Calculated properties

Calculations on trigonal WReS4 (tungsten rhenium sulfide) in P-3m1, no. 164 with PBE+D3(BJ) yield a formation energy of -0.68 eV/atom.